DFT results

TASK run on interstitial O near the interface of SiO₂ on the polar faces of GaN, in the GaN layer, 0.1 Å from its Ga-polar (0001) boundary with SiO₂ (interface 1), 0 state bonded to 2 Si, -2 state to 2 Ga (remark: one site in one model; the same calculation in HSE06 missed its lab check) finished: E(-1/-2) − EV, with EV of GaN = 1.58 eV
TASK run on an N dangling bond (backed by two Si) with added F near the interface of Si3N4 on the polar faces of GaN, 2.7 Å into the amorphous Si3N4 from interface 1, the Ga face, (0001), of GaN against Si3N4 (remark: one site in one model; one charge is only metastable; the glass itself may hold the carrier; a lower structure may be missing; the passivant doesn't stay bonded at the defect; the defect moves or rebonds away from this site; the same calculation in HSE06 missed its lab check) finished: E(0/-1) − EV, with EV of GaN = 0.08 eV